Simulation summary

Crystal, Space group, System, Method, Result
LiLaMg2Ge2, P-3m1, -, DFT-r2SCAN, zz component of the Li electric-field-gradient tensor in its principal axis system -0.04 ×10²¹ V/m²; zz component of the La electric-field-gradient tensor in its principal axis system -0.74 ×10²¹ V/m²; La quadrupolar asymmetry parameter ηQ 0.00; magnitude of the La quadrupole coupling constant 3.69 MHz; highest nuclear quadrupole resonance frequency of lanthanum 0.791 MHz; zz component of the Mg electric-field-gradient tensor in its principal axis system 0.57 ×10²¹ V/m²
YAg5Al7, Imm2, -, DFT-r2SCAN, interband ε2 at 3 eV 20; interband ε2 at 5 eV 4.3
LaIn7, Fm-3m, -, DFT-r2SCAN, ratio of absorption cross-section to particle volume for a small sphere suspended in water at wavelengths of 400 to 700 nm 9.8 μm²/μm³; ratio of absorption cross-section to particle volume for a small sphere suspended in water at wavelengths of 700 to 1350 nm 2.3 μm²/μm³
ScSiSe3, R-3, -, GW (G₀W₀@r²SCAN), calculated Eg^dir 2.63 eV; QP weight at the VBM 0.76; CBM quasiparticle weight Z 0.75; calculated band gap with SOC 2.48 eV; calculated min. direct gap (incl. SOC) 2.62 eV
Sr5SnSi2, I4/mcm, -, DFT-r2SCAN, bulk modulus K 33 GPa
NbWMo2, P4/mmm, -, DFT-r2SCAN, ρλ product along the least favorable axis 8.56 ×10⁻¹⁶ Ω m²
Y4N2Te3, C2/m, -, r²SCAN+rVV10, energy above the ground-state hull 87 meV/atom; cohesive energy per atom 5.59 eV per atom; density 5.44 g cm⁻³; formation energy with SOC -1.752 eV per atom
Ni2Pt6Ga, C2/m, -, DFT-r2SCAN, saturation magnetization 0.24 T; spin polarization at EF -26 %
Ga4SnSe7, Pc, 119Sn Mössbauer spectrum, r²SCAN+rVV10, Sn isomer shift δ (vs. CaSnO3 or SnO2) 3.47 mm/s; Sn quadrupole splitting 1.14 mm/s; zz component of the Sn electric-field-gradient tensor in its principal axis system -13.3 ×10²¹ V/m²; Sn quadrupolar asymmetry parameter ηQ 0.46
Mg4NiPt2, R-3m, -, DFT-r2SCAN, formation energy -0.6 eV per atom
LaRhO3, Imma, -, DFT-r2SCAN, average Bader volume per La atom 17.6 Å³; average Bader volume per Rh atom 11.5 Å³; average Bader volume per O atom 11.1 Å³
NbSeCl3, P2/c, -, r²SCAN+rVV10, formation energy -1.4 eV per atom
LiPuBr3, P21/m, -, r²SCAN+rVV10, net spin moment 1.2 Bohr magnetons per atom
Pd2AlBi, P4/mmm, -, DFT-r2SCAN, CIE 1976 lightness 83; CIELAB a* -3; b* value 1; colour coordinate C* (CIELAB) 3
Y2NiAuGa4, Amm2, -, DFT-r2SCAN, mean atomic volume 18 Å^3/atom
La3Rh7P2, Cmmm, -, DFT-r2SCAN, number of 3p electrons per phosphorus atom in filled states 3.4; occupied P 3p band center relative to the Fermi level -4.92 eV
LaCu2Sn2, C2/m, -, DFT-r2SCAN, ⟨q_Bader⟩(La) 1.51 e; ⟨q_Bader⟩(Cu) -0.39 e; ⟨q_Bader⟩(Sn) -0.36 e
hexagonal antiperovskite Ba3SbN, -, -, r²SCAN+rVV10, electron effective mass in the ab plane 0.31 mₑ; c-axis electron effective mass 1.4 mₑ
Ti2GaN MAX phase, -, -, DFT-r2SCAN, second-order elastic constant C11 327 GPa; second-order elastic constant C12 81.8 GPa; second-order elastic constant C13 106 GPa; second-order elastic constant C33 303 GPa; second-order elastic constant C44 130 GPa
Au4ZnSn, P2/m, -, DFT-r2SCAN, CIE 1976 lightness 88; CIELAB a* 1; b* value 4; colour coordinate C* (CIELAB) 4
SnP, P4/mmm, -, DFT-r2SCAN, interband ε2 at 0.5 eV 5.6; interband ε2 at 0.75 eV 2.4; interband ε2 at 1 eV 3.1; interband ε2 at 1.25 eV 13; interband ε2 at 1.5 eV 41; interband ε2 at 2 eV 44
La5Ni2Sn, I4/mcm, -, DFT-r2SCAN, ⟨q_Bader⟩(La) 0.99 e; ⟨q_Bader⟩(Ni) -1.52 e; ⟨q_Bader⟩(Sn) -1.92 e
Na3Ga(PO4)2, P-1, -, DFT-r2SCAN, ratio of bulk modulus to shear modulus 1.81; longitudinal speed of sound 5.34 km/s; transverse wave speed cT 3.01 km/s; average acoustic velocity 3.35 km/s; θ_Debye 434 K; κ_min 1.2 W/m-K
ScPt2Ga2, P2_1/m, -, DFT-r2SCAN, formation energy -0.9 eV per atom